Simulation summary

## baddeleyite (ZrO₂), Ca_Zr–F_O, charge 0, spin 1/2, on the O site with 3 Zr at a mean 2.09 Å, about C1 symmetry, nucleus: Zr with 7 O at 2.04 to 2.35 Å, 2.06 Å from the atom with the most spin
PBEsol on HSE06 geometries results
remark: this charge is never the stable one; the isotropic part is numerically unsure by about 3 MHz; the isotropic part lacks core polarization
⁹¹Zr isotropic hyperfine coupling constant: 11.3 MHz

## ordered Hf₀.₅Zr₀.₅O₂ in Pc, F_O–La_Zr, polar orthorhombic phase, Hf and Zr in alternate (001) planes, charge +1, spin 1/2, on the O site with 2 Hf and 1 Zr at a mean 2.11 Å, about C1 symmetry, nucleus: Zr with 7 O at 2.02 to 2.29 Å, 2.12 Å from the atom with the most spin
PBEsol on HSE06 geometries results
remark: a lower, rearranged state exists; the isotropic part is numerically unsure by about 3 MHz; the isotropic part lacks core polarization
⁹¹Zr isotropic hyperfine coupling constant: 11.4 MHz

## zircon-type ZrSiO₄, F_O–P_Si, charge -1, spin 1/2, about C1 symmetry, nucleus: Zr with 1 F at 2.10 Å and 7 O at 2.17 to 2.33 Å, 3.47 Å from the atom with the most spin
HSE06 hybrid DFT results
remark: hardly checked against measurements for such a metal; this charge is never the stable one; much of the isotropic part may be the PAW potential's error; the isotropic part is numerically unsure by about 3 MHz; the orbital term is left out, and may be large; the isotropic part lacks core polarization
⁹¹Zr isotropic hyperfine coupling constant: 36.6 MHz